Calculated properties

Compound; Space group; System; Functional; Remark; Defect formation enthalpy ΔHf [eV]; experiment
ordered InP0.5Sb0.5; P3m1, trigonal; neutral missing Sb atom (site 2 of 2), 32-atom supercell, elemental reference states; MACE-MPA-0 (machine-learned potential); -; 1.0; -
willemite-II Si3N4; I-43d; neutral Si-on-N antisite, 28-atom cell, N-rich; PET-OMat-S (machine-learned potential); -; 9.1; -
W2TaN3; P-6m2, hexagonal; neutral missing N atom (next to 3 Ta and 3 W), 24-atom supercell, elemental reference states; WC; doubtful: it includes the strain energy of another functional's geometry; 2.5; -
ordered Ge0.25Si0.75O2; Immm, orthorhombic; neutral missing O atom (site 2 of 3), 36-atom supercell, elemental reference states; MACE-MPA-0 (machine-learned potential); -; 6.8; -
MgSrBaTeO6; F-43m, cubic; neutral Mg interstitial, 40-atom supercell, elemental reference states; GGA-PBEsol; doubtful; 3.0; -
ordered Hf0.5Zr0.5NbO4; Pmm2, orthorhombic; neutral missing O atom (site 4 of 6), 24-atom supercell, elemental reference states; SevenNet-l3i5 (machine-learned potential); -; 4.2; -
V2Si3C5; P3m1, trigonal; neutral C-on-Si antisite defect (site 3 of 3), 40-atom supercell, elemental reference states; MACE-MPA-0 (machine-learned potential); -; 3.9; -
ordered In0.5Ga0.5Se; P-6m2, hexagonal; neutral Se-on-Ga antisite defect, 32-atom supercell, elemental reference states; PET-OMat-S+D3(BJ) (machine-learned potential); -; 2.0; -
SnInAg9Au; P4mm, tetragonal; neutral Au-on-Ag antisite defect (next to 8 Ag, 2 Au and 2 Sn), 24-atom supercell, elemental reference states; GGA-PBEsol; -; -0.1; -
AlN; F-43m; neutral N vacancy, 54-atom cell, Al-rich; r²SCAN; doubtful: it includes the strain energy of another functional's geometry; 3.3; -
Sn3Cu2Ag10Sb; Pm, monoclinic; neutral missing Ag atom (site 7 of 10), 32-atom supercell, elemental reference states; GGA-PBEsol; doubtful; 0.4; -
HgBa; Pm-3m, cubic; neutral missing Hg atom, 32-atom supercell, Ba-rich conditions; GGA-PBEsol; -; 0.1; -
Pt; Fm-3m; neutral Pt vacancy, 27-atom cell, from the pure elements; SevenNet-0 (machine-learned potential); -; 0.8; Pt (fcc, Fm-3m): vacancy formation energy = 1.51 eV
SnCdCu2O4; P312, trigonal; neutral missing O atom (3-fold site), 24-atom supercell, elemental reference states; MACE-MPA-0 (machine-learned potential); -; 3.7; -
Ga4In2P3Sb3; Pmm2, orthorhombic; neutral Ga-on-Sb antisite defect (site 2 of 2), 24-atom supercell, elemental reference states; r2SCAN+SOC; doubtful: it includes the strain energy of another functional's geometry; 1.0; -
HfTiSi4; Amm2; neutral Ti-on-Si antisite (site 1 of 4), 30-atom cell, from the pure elements; GGA-PBEsol; -; -0.1; -
orthorhombic MgSiN2; Pna21; neutral Si-on-Mg antisite, 32-atom cell, from the pure elements; GGA-PBEsol; -; 4.1; -
ordered PbZr0.5Ti0.5O3; Pm, monoclinic; neutral missing Pb atom, 30-atom supercell, elemental reference states; LAK; doubtful: it includes the strain energy of another functional's geometry; 4.4; -
Ga3P2As; I-4m2, tetragonal; neutral missing Ga atom (next to 4 P), 30-atom supercell, elemental reference states; PET-OMat-S (machine-learned potential); -; 4.0; -
Ga2S2Te; I41md, tetragonal; neutral missing S atom, 30-atom supercell, elemental reference states; GGA-PBE; -; 2.1; -
ordered AlP0.2As0.4Sb0.4; Cm, monoclinic; neutral As-on-Al antisite defect (next to 3 As and 1 Sb), 30-atom supercell, elemental reference states; DFT-LDA; doubtful: it includes the strain energy of another functional's geometry; 2.0; -
NbC; I4/mmm, tetragonal; neutral missing Nb atom, -0.8% biaxial (001) strain, 32-atom supercell, Nb-rich conditions; GGA-PBEsol; -; 5.1; -
Sn2S3Se; P3m1; neutral S-on-Se antisite (site 1 of 2), 36-atom cell, from the pure elements; PET-MAD-S 1.6+D3(BJ) (machine-learned potential); -; -0.3; -
Sr2MgB2S6; C2/m; neutral S vacancy (3-fold site), 33-atom cell, from the pure elements; r²SCAN; doubtful: it includes the strain energy of another functional's geometry; 3.8; -